Computed values

According to r²SCAN ΔSCF on r²SCAN+rVV10 geometries, a surface Zn atom (bonded to 4 O; 2.5 Å below the adsorbate-free surface's top heavy atom) beside the adsorbed product of the step O-AlEt2* + H2O → O-AlEt(OH)* + C2H6 (earlier: AlEt3 monomer binds at O-H and loses Et as C2H6) on a-InGaZnO4 functionalized with OH at 6.9 groups/nm² (surface coverage 0.86 nm⁻²) (remark: its lab check passed, but had no case like this; one small patch, and a learned potential made the glass; the surface is metastable, as it has a lower form; the product may have lower forms) has a core-level Zn 2p3/2 binding-energy shift (relative to the substrate's own line) of 0.13 eV, an initial-state part of the Zn 2p3/2 shift (relative to the substrate's own line) of -0.08 eV and a final-state (screening) part of the Zn 2p3/2 shift (relative to the substrate's own line) of 0.21 eV.